First-principles data

rev-vdW-DF2 run on TiN(100) surface with one N atom 2.1 Å below it replaced by Ga (remark: this method missed its lab check on pure metals; run without spin, though it may be magnetic) finished: substitution energy of Ga for N, Ga from gaseous GaH3 minus 3/2 H2, N returned to gaseous NH3 minus 3/2 H2 = 4.86 eV, ΔE_seg (this site minus the equivalent site at 4.3 Å depth) = -0.29 eV
RPBE on rescaled rev-vdW-DF2 geometries run on one Ti_Si substitutional defect at 5.1 Å depth under the C49-TiSi2(021) surface with Si termination, axes a < c < b (remark: the same calculation in rev-vdW-DF2 missed its lab check on pure metals; the real surface would probably be partly covered by its own adatoms) finished: substitution energy of Ti for Si relative to bulk Ti and bulk Si = 1.20 eV
rev-vdW-DF2 run on Rh substituting for one Mo atom 2.3 Å beneath the stepped Mo(321) surface (remark: this method missed its lab check on pure metals) finished: substitution energy of Rh for Mo relative to bulk Rh and bulk Mo = 0.82 eV, ΔE_seg (this site minus the equivalent site at 4.0 Å depth) = 0.35 eV
rev-vdW-DF2 run on Ti5Si3(0001) slab with one Ge atom substituted at the Ti site 0.2 Å below its Si/Ti-terminated surface (remark: this method missed its lab check on pure metals; a whole plane shifted sideways, so it may depend on the slab's size) finished: substitution energy of Ge for Ti relative to bulk Ge and bulk Ti = 0.20 eV, ΔE_seg (this site minus the equivalent site at 5.1 Å depth) = -2.08 eV
BEEF-vdW on rescaled rev-vdW-DF2 geometries run on H in place of one Ru atom 4.4 Å below the Ru(10-11) surface, H sits at the side of the vacancy, whose formation is included (remark: the same calculation in rev-vdW-DF2 missed its lab check on pure metals) finished: E_sub(H_Ru), references ½ H2 gas and solid Ru = 2.67 eV